Simulation summary

At the DFT-LDA level, Bi substituting for Se (next to 3 Mo) in MoWSe4 (P-6m2) (1 in 16) (remark: doubtful: it includes the strain energy of another functional's geometry) shows an energy of substitution of 2.17 eV.